{"compound": "Ca5MnO6", "space_group": "C2/m, no. 12", "system": "neutral O vacancy", "method": "r²SCANh", "change in net magnetic moment per vacancy [Bohr magnetons]": 0.00}
{"compound": "Lu2Ru2O7", "space_group": "Fd-3m", "system": "neutral O vacancy", "method": "r²SCAN+U", "change in net magnetic moment per vacancy [Bohr magnetons]": 0.00}
{"compound": "BeSiO3", "space_group": "P21, no. 4", "system": "neutral Si vacancy", "method": "r²SCAN+rVV10", "change in net magnetic moment per vacancy [Bohr magnetons]": 0.00}
{"compound": "Sc4In3Al", "space_group": "P4/mmm, no. 123", "system": "neutral In vacancy", "method": "r²SCAN", "change in net magnetic moment per vacancy [Bohr magnetons]": 0.14}
{"compound": "CuHgInTe3", "space_group": "Cm, no. 8", "system": "neutral Cu vacancy", "method": "r²SCAN+rVV10", "change in net magnetic moment per vacancy [Bohr magnetons]": 0.00}
{"compound": "Ag2MgSiSe4", "space_group": "I-42m, no. 121", "system": "neutral Ag vacancy", "method": "r²SCAN+rVV10", "change in net magnetic moment per vacancy [Bohr magnetons]": 0.00}
{"compound": "SrAgP", "space_group": "P63/mmc, no. 194", "system": "neutral Ag vacancy", "method": "r²SCAN", "change in net magnetic moment per vacancy [Bohr magnetons]": 0.00}
{"compound": "LiGe2Te3", "space_group": "C2/m, no. 12", "system": "neutral Ge vacancy", "method": "r²SCAN+rVV10", "change in net magnetic moment per vacancy [Bohr magnetons]": 0.00}
{"compound": "Ba4Ag4Si2Te9", "space_group": "Pbam, no. 55", "system": "neutral Ag vacancy", "method": "r²SCAN", "change in net magnetic moment per vacancy [Bohr magnetons]": 0.00}
{"compound": "Mg2MnF6", "space_group": "P-31m, no. 162", "system": "neutral Mn vacancy", "method": "r²SCAN+rVV10", "change in net magnetic moment per vacancy [Bohr magnetons]": 4.65}
{"compound": "Ba3InN", "space_group": "C2/m, no. 12", "system": "neutral N vacancy", "method": "r²SCAN+rVV10", "change in net magnetic moment per vacancy [Bohr magnetons]": 0.46}
{"compound": "barium tetragermanate", "space_group": "P321, no. 150", "system": "neutral Ge vacancy", "method": "r²SCAN", "change in net magnetic moment per vacancy [Bohr magnetons]": 0.00}
{"compound": "L21 ScPd2Al", "system": "neutral Pd vacancy", "method": "LDA", "change in net magnetic moment per vacancy [Bohr magnetons]": 0.00}
{"compound": "Ag6SnF12", "space_group": "R-3, no. 148", "system": "neutral Ag vacancy", "method": "r²SCAN+rVV10", "change in net magnetic moment per vacancy [Bohr magnetons]": 1}
{"compound": "CsCdAuS2", "space_group": "Cmme", "system": "neutral Cd vacancy", "method": "r²SCAN+rVV10", "change in net magnetic moment per vacancy [Bohr magnetons]": 0.00}
{"compound": "TaMnIr2", "space_group": "P4/mmm, no. 123", "system": "neutral Mn vacancy", "method": "r²SCAN", "change in net magnetic moment per vacancy [Bohr magnetons]": 6.13}
{"compound": "Ag4Sn3Se8", "space_group": "P4132", "system": "neutral Ag vacancy", "method": "r²SCAN+rVV10", "change in net magnetic moment per vacancy [Bohr magnetons]": 0.00}
{"compound": "tetragonal BaTiO3", "space_group": "P4mm", "system": "neutral O vacancy", "method": "r²SCAN", "change in net magnetic moment per vacancy [Bohr magnetons]": 0.00}
{"compound": "La4AuBr5", "space_group": "C2/m", "system": "neutral Br vacancy", "method": "r²SCAN+rVV10", "change in net magnetic moment per vacancy [Bohr magnetons]": 0.00}
{"compound": "Ti3ON", "space_group": "R3c, no. 161", "system": "neutral N vacancy", "method": "r²SCAN", "change in net magnetic moment per vacancy [Bohr magnetons]": 0.00}
{"compound": "Zr4ON3", "space_group": "Cmmm, no. 65", "system": "neutral N vacancy", "method": "r²SCAN", "change in net magnetic moment per vacancy [Bohr magnetons]": 0.00}
{"compound": "MgAl2Te4", "space_group": "I-4, no. 82", "system": "neutral Al vacancy", "method": "r²SCAN+rVV10", "change in net magnetic moment per vacancy [Bohr magnetons]": 1}
{"compound": "Sc2SeS2", "space_group": "Immm", "system": "neutral S vacancy", "method": "r²SCAN", "change in net magnetic moment per vacancy [Bohr magnetons]": 0.69}
{"compound": "Tm3HfN4", "space_group": "Cmmm, no. 65", "system": "neutral N vacancy", "method": "r²SCAN", "remark": "4f moments left out", "change in net magnetic moment per vacancy [Bohr magnetons]": 0.00}